DFT results

formula & symmetry & system & functional & remark & result \\
\hline
In4GaPSb4(010) surface & Cm, No. 8 & slab thickness = 8.9 Å & HISS & doubtful: it includes the strain energy of another functional's geometry & surface formation energy 0.5 J m⁻² \\
TiIr3 & P63/mmc, No. 194 & - & SG4 & - & calculated band-gap energy 0.0 eV \\
Ag2NiGaF8 & Cmmm & (010) surface, 7.4 Å film & PBEsol & - & calculated band-gap energy 0.0 eV \\
CaMgTeSO8 & P3m1 & - & vdW-DF3-opt1 & doubtful: the cell and its end members may not have kept one structure & mixing energy relative to CaMgS2O8 and CaMgTe2O8 in the P-3m1 structure 53.82 meV atom⁻¹ \\
VPt3Se5Te3 & P3m1, No. 156 & sulfur substitutional on tellurium (site 2 of 3), sublattice concentration 1/9 & rVV10 & - & substitution energy -0.2 eV \\
NbVNi & Amm2, No. 38 & zirconium substitutional on vanadium (site 1 of 3), sublattice concentration 1/12 & HSE06 & - & substitution energy 1.7 eV \\
Ni3Sn-type Ni3In & - & antimony substitutional on indium, sublattice concentration 1/6 & r²SCAN & - & average DOS within approximately ±0.4 eV of the Fermi level 0.886 states/eV per atom; degree of spin polarisation around EF -28.99 %; maximum local spin moment 0.242 μB \\
YCu4(001) surface & I4/mmm, No. 139 & slab thickness = 6.7 Å & HSE06 & - & E_vac − EF 3.4 eV \\
vysotskite (PdS) & P42/m & Fe substituting for Pd (site 2 of 3), 1 in 16 & r²SCAN & - & a-axis lattice constant 6.456 Å; length of lattice vector c 6.643 Å; relative change in volume per atom -0.446 % \\
SrSeO3 & P21/m & (001) surface, 12.5 Å film & PBEsol+D3(BJ) & doubtful: it includes the strain energy of another functional's geometry & surface formation energy 0.5 J m⁻² \\
thallium(I) orthoborate & P63/m, No. 176 & silicon substitutional on boron, sublattice concentration 1/4 & HSE06 & doubtful: it includes the strain energy of another functional's geometry & substitution energy 1.4 eV \\
Li2MnBr2Cl2 & Pmm2, No. 25 & - & r²SCANh & - & maximum local spin moment 4.561 μB \\